ZnAuPtNi in P4/mmm, no. 123 (ferromagnetic) was studied in PBEsol+SOC, where its electronic DOS in a window of about ±0.4 eV centered on the Fermi energy equals 0.946 states/eV per atom, its largest atomic spin magnetic moment equals 0.151 μ_B and its maximum absolute local orbital moment equals 0.008 μ_B.

Within DFT (r2SCAN), VZrHfN2 in Cm, no. 8 is found to have a mean atomic volume of 12.7 Å3/atom.